Calculated properties

| compound | symmetry | method | shear modulus μ [GPa] | modulus of elasticity [GPa] |
|---|---|---|---|---|
| C2WY | Pnma, no. 62 | r2SCAN | 122 | 307 |
| MgVO3 | Cmcm | r2SCAN+U | 37 | 100 |
| AgCu6O8 | Pmn21 | r2SCAN | 15 | 42 |
| Ba4O26Ti11 | P1, no. 1 | r2SCAN+rVV10 | 64 | 166 |